Computed values

Calculations on the rubidium manganese oxide Rb3MnO4 (I-42m, No. 121) (at p = 0.5 GPa) with HSE06 hybrid DFT yield a largest spin moment on one atom of 1.794 μB. Calculations on NiC2N2SeS (Cm) (spins parallel) with mTASK yield a largest spin moment on one atom of 1.532 μB. With HSE06 hybrid DFT, we obtain for the rubidium samarium oxide RbSmO2 (R-3m, No. 166) a largest spin moment on one atom of 5.003 μB. With LDA+U, we obtain for the silver neptunium oxide Ag3NpO4 (Fmmm, No. 69) a largest spin moment on one atom of 1.754 μB.